hybrid DFT (HSE06) run on HfTiN2Cl2 (P21/m), 2D slab, 1 layer finished: calculated Eg^dir = 2.199 eV
DFT (PBEsol) run on MnSe2, (001)-oriented film, about 9 Å thick, with Te for the outermost Se finished: mean NN distance = 2.455 Å, thickness t measured between outermost atomic centres = 9.150 Å, dNN between a substituted site and the rest of the film = 2.642 Å